First-principles data

| Formula | System | Method | Remark | Result |
|---|---|---|---|---|
| amorphous WO₃ with 4.1 × 10¹⁴ OH/cm² (model of W native oxide) | MoO2Cl2 adsorbed on a full inhibitor layer of trimethoxy(propyl)silane (bound by Si(nPr)(OMe)3 + H* → SiC5H13O2* + CH4O; 2.0 per nm²), 1.46 nm² cell | ωB97M-V//r2SCAN+rVV10 | not checked against measurements; one patch of a glass that a learned potential made | molecular adsorption energy (negative if bound) -0.74 eV |
| clean tungsten (110) surface | reaction [C6H5N]H* + Mo(NMe2)4 → [C6H5N]Mo(NMe2)3* + HNMe2 (Mo(NMe2)4 = tetrakis(dimethylamido)molybdenum) at a full inhibitor layer of aniline (bound by aniline → C6H6N* + ½ H2; 2.7 per nm²), less one molecule per cell,, 1.48 nm² cell | r2SCAN+rVV10 | not checked against measurements; its electronic state is in doubt | activation barrier (from the adsorbed state) 1.01 eV |
| amorphous SiO₂ with 4.1 OH/nm² | reaction [C7H5O2]* + Ru(tmm)(CO)3 → [C7H5O2]Ru(tmm)(CO)2* + CO (Ru(tmm)(CO)3 = tricarbonyl(trimethylenemethane)ruthenium) at a full inhibitor layer of benzoic acid (bound by PhCOOH + OH* → C7H5O2* + H2O; 3.4 per nm²), less one molecule per cell,, 1.45 nm² cell, gas at 10 Pa | transition-state theory on ωB97M-V//r2SCAN+rVV10 | not checked against measurements; an unconfirmed saddle; one patch of a glass that a learned potential made; the slab has a lower form; with estimated vibrations | Arrhenius activation energy of the reaction from the adsorbed state (250 °C) 1.70 eV; log10 of the rate constant of the reaction from the adsorbed state in s⁻¹ (250 °C) -2.3; log10 of the reverse rate constant in s⁻¹ (250 °C) 7.9; log10 of the reaction probability per collision (250 °C) -12.3 |
| clean ruthenium (0001) surface | reaction Ru(tmm)(CO)3 → C7H5O3Ru* + H* (by C-H scission; Ru(tmm)(CO)3 = tricarbonyl(trimethylenemethane)ruthenium) at a full inhibitor layer of diethyl disulfide (bound by Et2S2 → 2 C2H5S*; 2.5 per nm²), 1.57 nm² cell | rev-vdW-DF2//r2SCAN+rVV10 | not checked against measurements; the inhibitors move aside, over an unknown barrier | reaction energy (from the separated reactants to the adsorbed products) 0.25 eV |
| amorphous HfO2 with 6.7 OH per nm² | reaction O-H* + HfCp(OMe)3 → O-Hf(C5H5)(OMe)2* + MeOH (HfCp(OMe)3 = (cyclopentadienyl)trimethoxohafnium) at a full inhibitor layer of (dimethylamino)trimethylsilane (bound by SiMe3(NMe2) + H* → SiC3H9* + C2H7N; 2.5 per nm²), less one molecule per cell,, 1.19 nm² cell | r2SCAN+rVV10 | one patch of a glass that a learned potential made | Bader charge of the reacting H atom at the transition state 0.63 e; Bader charge of the reacting Hf atom at the transition state 2.54 e |
| clean copper (111) surface | reaction Hf(OiPr)4 → Hf(OiPr)3* + OiPr* (Hf(OiPr)4 = tetraisopropoxohafnium) at a full inhibitor layer of acetic acid (bound by AcOH → C2H3O2* + ½ H2; 6.7 per nm²), 1.48 nm² cell | optB88-vdW//r2SCAN+rVV10 | not checked against measurements; a product has no bond to the surface, and might desorb; a surface atom is drawn up, over an unknown barrier; the inhibitors move aside, over an unknown barrier | reaction energy (from the separated reactants to the adsorbed products) 0.03 eV |
| amorphous Si₃N₄ with surface densities of 4.3 NH₂ and 4.3 NH per nm² | MoCl5 adsorbed on a full inhibitor layer of phenol (bound by phenol → C6H5O* + H*; 1.7 per nm²), less one molecule per cell,, 1.16 nm² cell, gas at 10 Pa | transition-state theory on optB88-vdW//r2SCAN+rVV10 | not checked against measurements; its electronic state is in doubt; one patch of a glass that a learned potential made; the slab has a lower form; with estimated vibrations | log10 of the equilibrium fractional coverage by the intact molecule, ignoring reactions (400 °C) -2.9 |
| bare (100) face of TiN | RuO4 adsorbed on a full inhibitor layer of butyltrihydroxysilane (bound by Si(nBu)(OH)3 → SiC4H11O3* + ½ H2; 5.6 per nm²), 1.78 nm² cell, gas at 10 Pa | transition-state theory on optB88-vdW//r2SCAN+rVV10 | not checked against measurements; with estimated vibrations | log10 of the equilibrium fractional coverage by the intact molecule, ignoring reactions (250 °C) -6.1 |
| bare NiAl(110) surface versus an amorphous SiO₂ surface with 4.1 OH per nm² | initial uptake of methoxo(methyl)bis(methylcyclopentadienyl)hafnium with no inhibitor, precursor at 10 Pa | transition-state theory on optB88-vdW//r2SCAN+rVV10 (no better than guessing on published processes) | r2SCAN+rVV10 missed its lab check on sticking probabilities; first steps on ideal surfaces, not a film's selectivity; one patch of a glass that a learned potential made; the reference surface relaxed to a lower form; the slab has a lower form; this approach missed its lab check on selectivity; uptake on NiAl(110) may be too high | log10 of the uptake rate on NiAl(110) over that on SiO2 (150 °C) -5.3; log10 of the uptake rate on NiAl(110) over that on SiO2 (250 °C) -5.7; log10 of the uptake rate on NiAl(110) over that on SiO2 (350 °C) -5.9 |
| clean cobalt (0001) surface | reaction MoO2Cl2 → MoOCl2* + O* at a full inhibitor layer of butylphosphonic acid (bound by BuPO3H2 → PC4H10O3* + ½ H2; 5.4 per nm²), less one molecule per cell,, 1.47 nm² cell | rev-vdW-DF2//r2SCAN+rVV10 | not checked against measurements; the inhibitors move aside, over an unknown barrier | reaction energy (from the separated reactants to the adsorbed products) -0.67 eV |
| bare Mo(110) | full inhibitor layer of hexanethiol (bound by HexSH → C6H13S* + ½ H2), 1.54 nm² cell, 5.9 molecules per nm² | r2SCAN+rVV10 | this method missed its lab check on layers' densities and losses | mean reaction energy per molecule -2.90 eV |
| Cu2O(100) with 5.6 bridging OH per nm² (a model of copper's native oxide) | tetrakis(dimethylamido)hafnium adsorbed on a full inhibitor layer of acetylacetone (enol) (bound by Hacac + OH* → C5H7O2* + H2O; 2.8 per nm²), less one molecule per cell,, 1.43 nm² cell | r2SCAN+rVV10 | not checked against measurements | molecular adsorption energy (negative if bound) -1.03 eV |